Formula	Space group	System	experimental value	Theory	Remark	Result
AuSb	P6₃/mmc, #194	-	-	r2SCAN	-	magnetic moment per atom 0.00 Bohr magnetons per atom
TiGe2	Cmcm	(111) surface	-	r2SCAN	-	vacuum work function 4.52 eV
ferric niobate (FeNbO₄)	C2/m, #12	-	-	Boltzmann equation in the hybrid HSE06	without scattering by spins	lattice thermal conductivity anisotropy ratio κ_max/κ_min at 300 K (BTE, HSE06) 1.59; lowest directional lattice thermal conductivity at 300 K from the Boltzmann transport equation with HSE06 6.77 W/(m K); HSE06-BTE ⟨κl⟩ at 300 K 8.40 W/(m K); HSE06 mean lattice thermal conductivity κ_lat at 300 K including boundary scattering in 50 nm grains 4.5 W/(m K)
InTi₂N MAX phase	-	-	-	r2SCAN	-	electrical resistivity of a square nanowire 8 nm wide at 300 K (r2SCAN, with any SOC correction) 54.5 uOhm cm; electron momentum relaxation time at 300 K (Drude model) 12.62 fs; phonon contribution to the resistivity at 77 K from Ziman's formula with the r2SCAN functional and any spin-orbit coupling (SOC) correction 2.89 uOhm cm; Drude plasma frequency calculated with r2SCAN 3.40 eV; relative increase in electron-phonon resistivity with temperature at 300 K in r²SCAN (spin-orbit correction included, if any) 0.424 % per K; resistivity along the most resistive direction divided by that along the least resistive (r²SCAN, any spin-orbit correction included) 1.09
SnCa₃Se₄	R3̄m, #166	temperature: 300	-	Boltzmann equation in r2SCAN+rVV10	-	Tr(κL)/3 at 300 K from DFT (r2SCAN) and the Boltzmann transport equation 2.14 W/(m K); lowest directional κL at 300 K (r2SCAN, phonon BTE) 1.92 W/(m K); ratio of κL in the most conductive direction to that in the least conductive at 300 K (Boltzmann transport, r²SCAN) 1.17; mean phonon Γ/ω at 300 K (r2SCAN BTE) 3.10 %; fractional contribution of intermode tunnelling to κph at T = 300 K from the phonon Boltzmann equation in r2SCAN 13.49 %
(0 1 0) Sc₄LiSe₅S surface	C2/m, #12	-	-	r2SCAN	-	vacuum work function 3.68 eV
ScHf4N5	I4/m	-	-	r2SCAN	-	magnetic moment per atom 0.00 Bohr magnetons per atom
zircon-type lutetium vanadate	-	temperature: 300, grain: 20	thermal conductivity = 8 W/(m K) (single crystal, along c, undoped, approximate literature average)	Boltzmann equation in PET-MAD, on a structure that the potential relaxed and DFT didn't	-	average κL at 300 K (MLIP, BTE) 6.66 W/(m K); largest eigenvalue of the κl tensor at 300 K (MLIP + BTE) 8.58 W/(m K); LTC in the most thermally resistive direction at 300 K from the phonon Boltzmann equation with MLIP force constants 5.70 W/(m K); ratio of κL along the most conductive direction to that along the least conductive at 300 K (Boltzmann transport, ML interatomic potential) 1.50; κL,avg (300 K, isotopically pure, BTE, MLIP) 6.67 W/(m K); MLIP-predicted mean relative line width of the phonon modes at 300 K from the Peierls-Boltzmann equation 2.21 %
Al2S3	R-3c	-	-	AMSET without the carriers' screening of phonons (r2SCAN's bands fitted to HSE06's, with spin-orbit coupling)	-	Fröhlich scattering fraction for holes in the impurity-free crystal at 600 K 97 %; thermoelectric power factor (PF) anisotropy ratio, best/worst axis, with hole doping optimized for the best axis (AMSET, T = 600 K) 1.5; maximum p-type power factor along the best axis at 600 K from AMSET 15.2 μW/(cm K²); AMSET electrical conductivity at 600 K for a hole concentration of 10¹⁹ cm⁻³ 12 S/cm; AMSET carrier mobility at a p-type doping level of 10¹⁹ cm⁻³ and T = 600 K 7 cm²/Vs
anti-CdI2-type dititanium monoxide	-	-	-	r2SCAN	-	lowest principal resistivity ρ_min at 300 K (phonon scattering only) 12.34 uOhm cm
Sc2Nb3Si3	Amm2	-	-	r2SCAN	-	modulus of rigidity 92 GPa; tensile modulus 229 GPa
GdVO4	I41/amd	-	-	Meep, on r2SCAN+U with the gap of HSE06	-	extinction ratio of the wire-grid polariser at a wavelength of 365 nm 0.0 dB; transmittance of the wire-grid polariser at a wavelength of 365 nm 96 %
(1 0 1) chalcopyrite CaGeN₂ surface	-	-	-	r2SCAN+rVV10	-	E_surf 1.80 J/m^2
ordered Mg₀.₈Zn₀.₂O	I4/m, #87	-	-	HSE06	-	V/N 9.4 A^3/atom
Magnéli phase tetravanadium heptoxide	-	double counting: fixed, bands: r2scan, kelvin: 600, wavelength: 633	V4O7 (P-1): band gap = 0.15 eV	r2SCAN+DMFT at 600 K with no U on the anions and a fixed double counting	as a metal, which may be false	energy gap of the paramagnetic phase in the DMFT optical-response calculation 0.0 eV; reflectance at a wavelength of 633 nm from dynamical mean-field theory 14 %; DMFT absorption coefficient at 633 nm 14.4 per μm; DMFT optical spectral weight below 0.5 eV relative to band theory 44 %; DMFT solar absorptance of a flat metal surface 69 %; daylight transmittance of a 10 nm film of the metal from dynamical mean-field theory 77 %
SrZn2O3	Cmc21	-	-	HSE06	-	calculated energy gap 3.31 eV